Simulation summary

Compound	Method	Remark	Result
V single atom on pristine 1T-phase ZrS₂ monolayer, free-standing	r2SCAN+rVV10	not checked against measurements; assumes that the spin changes freely	through-sheet diffusion barrier from where the atom lands 2.59 eV
Ru/1H-MoSe₂ free-standing monolayer with a four-Se vacancy cluster made of two adjacent empty columns (one Ru atom)	rev-vdW-DF2 on r2SCAN+rVV10 geometries	not checked against measurements; a trap on the path costs more to leave; leaving the opening costs more	through-sheet diffusion barrier from where the atom lands 0.40 eV
single Na adatom on a free-standing pristine 1H-WS₂ monolayer	RPBE on r2SCAN+rVV10 geometries	not checked against measurements	through-sheet diffusion barrier from where the atom lands 9.02 eV
one Cu atom on a free-standing GaS monolayer missing one S atom from its upper face	r2SCAN+rVV10	not checked against measurements; a trap on the path costs more to leave; from below, a trap on the path costs more to leave; leaving the opening costs more	ΔE‡ for downward passage through the sheet, relative to the landing site on the upper face 1.54 eV; out-of-plane diffusion barrier across the sheet from the bottom side, from the landing site 0.50 eV
Sc adatom on free-standing 1L 1H-MoSe₂ with a MoSe6 nanopore (one Mo and all six Se bonded to it absent)	r2SCAN+rVV10	not checked against measurements; may not be converged; the empty opening is metastable; assumes that the spin changes freely; leaving the opening costs more	through-sheet diffusion barrier from where the atom lands 0.27 eV
one Ir atom on a free-standing h-BN sheet, one layer thick, with a 21.8° grain boundary built from 5-7 dislocation cores with N-N bonds	HSE06+rVV10 on r2SCAN+rVV10 geometries	not checked against measurements; a trap on the path costs more to leave; from below, a trap on the path costs more to leave; the highest hop lies on one face, not in the crossing	ΔE‡ for downward passage through the sheet, relative to the landing site on the upper face 1.36 eV; out-of-plane diffusion barrier across the sheet from the bottom side, from the landing site 1.63 eV
one bismuth atom on an unsupported, defect-free monolayer of GaSe	rev-vdW-DF2 on r2SCAN+rVV10 geometries	not checked against measurements; assumes that the spin changes freely	through-sheet diffusion barrier from where the atom lands 2.05 eV
single Ca adatom on a free-standing pristine 1H-NbS₂ monolayer	r2SCAN+rVV10 on rev-vdW-DF2 geometries	not checked against measurements; noisy, as this method makes the sheet falsely magnetic	through-sheet diffusion barrier from where the atom lands 5.26 eV